Computed values

Task: estimate the r²SCAN result for the Pdᵢ defect in ordered In₀.₂₅Al₀.₇₅P (P4̄3m) (an ordered alloy).
Answer: minimum Pd–P interatomic distance in charge state +1 2.39 Å